Calculated properties

r2SCAN predicts that NaLi2TlF6 (space group R3) has a Bader partial charge averaged over Na sites of 0.91 e, a Bader partial charge averaged over Li sites of 0.92 e, a Bader partial charge averaged over Tl sites of 1.92 e and a Bader partial charge averaged over F sites of -0.78 e.
r2SCAN gives Ca2Pd7ZnP3 (space group No. 119) a Bader partial charge averaged over Ca sites of 1.44 e, a Bader partial charge averaged over Pd sites of -0.30 e, a Bader partial charge averaged over Zn sites of 0.52 e and a Bader partial charge averaged over P sites of -0.43 e.
r2SCAN predicts that SrZnGe2 (space group No. 63) has a Bader partial charge averaged over Sr sites of 1.38 e, a Bader partial charge averaged over Zn sites of 0.03 e and a Bader partial charge averaged over Ge sites of -0.71 e.
r2SCAN gives ThRu (space group No. 63) a Bader partial charge averaged over Th sites of 1.32 e and a Bader partial charge averaged over Ru sites of -1.32 e.
r2SCAN gives Sc4RhPdCu2 (space group No. 166) a Bader partial charge averaged over Sc sites of 1.54 e, a Bader partial charge averaged over Rh sites of -2.05 e, a Bader partial charge averaged over Pd sites of -1.82 e and a Bader partial charge averaged over Cu sites of -1.15 e.
r2SCAN+rVV10 predicts that CsTe3Se (space group P-1) has a Bader partial charge averaged over Cs sites of 0.79 e, a Bader partial charge averaged over Te sites of -0.09 e and a Bader partial charge averaged over Se sites of -0.52 e.
r2SCAN+rVV10 predicts that KMgAsI6 (space group P312) has a Bader partial charge averaged over K sites of 0.83 e, a Bader partial charge averaged over Mg sites of 1.68 e, a Bader partial charge averaged over As sites of 0.69 e and a Bader partial charge averaged over I sites of -0.53 e.
r2SCAN predicts that RhPSe (space group Pca21) has a Bader partial charge averaged over Rh sites of 0.14 e, a Bader partial charge averaged over P sites of 0.15 e and a Bader partial charge averaged over Se sites of -0.29 e.